When gaseous ZrCpH⁺ (cation of: (cyclopentadienyl)hydridozirconium) is calculated with ωB97M-V//ωB97X-D3(BJ), the ground-state spin multiplicity is 2.
We ran ωB97M-V//PBE0-D3(BJ) on gaseous V(SH)4 and found that its ground-state spin multiplicity is 2.